Simulation summary

According to r2SCAN-D4//ωB97X-D3(BJ), the polar dissociation of an isolated MoOS₂ molecule to MoOS⁺ and S⁻ by electron impact (remark: not checked against measurements) has a thermochemical threshold energy at 0 K of 10.58 eV. According to r2SCAN-D4//ωB97X-D3(BJ), the gas-phase electron-impact dissociative ionization GeF(OH) + e⁻ → F⁺ + Ge(OH) + 2e⁻ (remark: not checked against measurements) has a thermochemical threshold energy at 0 K of 23.18 eV. At the ωB97M-V//ωB97X-D3(BJ) level, the gas-phase dissociative electron attachment e⁻ + CrO2(OH) → CrO(OH)⁻ + O (remark: not checked against measurements; unsure, as CCSD(T) disagrees) shows a thermochemical threshold energy at 0 K of 3.18 eV. At the PBE0-D3(BJ)//ωB97X-D3(BJ) level, the gas-phase electron-impact dissociative ionization NClBr + e⁻ → Br⁺ + NCl + 2e⁻ (remark: not checked against measurements) shows a thermochemical threshold energy at 0 K of 13.24 eV. At the r2SCAN-D4//ωB97X-D3(BJ) level, the gas-phase ion-pair formation e⁻ + Y(MeCp)2 → Y(MeCp)⁺ + MeCp⁻ + e⁻ (remark: not checked against measurements) shows a thermochemical threshold energy at 0 K of 7.84 eV. According to ωB97M-V//ωB97X-D3(BJ), the gas-phase dissociative electron attachment e⁻ + InMeF(dmp) → InF(dmp) + CH3⁻ (dmp: 3-dimethylaminopropyl) (remark: not checked against measurements) has a thermochemical threshold energy at 0 K of 2.75 eV. According to CCSD(T)//ωB97X-D3(BJ), the gas-phase dissociative electron attachment e⁻ + Pd(allyl)H → Pd(allyl) + H⁻ (remark: not checked against measurements) has a thermochemical threshold energy at 0 K of 2.16 eV. At the ωB97M-V//ωB97X-D3(BJ) level, the gas-phase dissociative ionization e⁻ + SnMe(OMe)2 → Sn(OMe)2⁺ (rearranged) + CH3 + 2 e⁻ (remark: not checked against measurements) shows a thermochemical threshold energy at 0 K of 9.13 eV. At the PBE0-D3(BJ)//ωB97X-D3(BJ) level, the gas-phase dissociative ionization e⁻ + AlHMe2 → AlHMe⁺ + CH3 + 2 e⁻ (remark: not checked against measurements) shows a thermochemical threshold energy at 0 K of 10.05 eV. At the ωB97M-V//ωB97X-D3(BJ) level, the gas-phase dissociative electron attachment e⁻ + TaCl2(OEt) → TaCl(OEt) + Cl⁻ (remark: not checked against measurements; spin-contaminated; a ground state's spin is unsure) shows a thermochemical threshold energy at 0 K of 1.13 eV. According to B2GP-PLYP-D3(BJ)//ωB97X-D3(BJ), the gas-phase dissociative electron attachment e⁻ + n-C3F7OCF=CF2 → CF3CFCF2OCFCF2 + F⁻ (parent molecule: perfluoro(propyl vinyl ether)) (remark: not checked against measurements) has a thermochemical threshold energy at 0 K of 1.53 eV. At the PBE0-D3(BJ)//ωB97X-D3(BJ) level, the gas-phase electron-impact dissociative ionization IrCl₃(OH) + e⁻ → OH⁺ + IrCl₃ + 2e⁻ (remark: not checked against measurements) shows a thermochemical threshold energy at 0 K of 15.48 eV. At the PBE0-D3(BJ)//ωB97X-D3(BJ) level, the gas-phase dissociative ionization e⁻ + RuF2(OH) → RuF2 + OH⁺ + 2 e⁻ (remark: not checked against measurements) shows a thermochemical threshold energy at 0 K of 15.38 eV. At the r2SCAN-D4//ωB97X-D3(BJ) level, the gas-phase dissociative ionization e⁻ + ZrCpMe → ZrMe⁺ + Cp + 2 e⁻ (remark: not checked against measurements) shows a thermochemical threshold energy at 0 K of 10.61 eV. At the ωB97M-V//ωB97X-D3(BJ) level, the gas-phase dissociative ionization e⁻ + WEtF5 → WF5 + C2H5⁺ + 2 e⁻ (remark: not checked against measurements) shows a thermochemical threshold energy at 0 K of 9.84 eV. According to CCSD(T)//ωB97X-D3(BJ), the gas-phase dissociative ionization e⁻ + hmds → (CH3)2SiNSi(CH3)3⁺ + CH3 + 2 e⁻ (parent molecule: bis(trimethylsilyl)aminyl radical) (remark: not checked against measurements) has a thermochemical threshold energy at 0 K of 9.44 eV.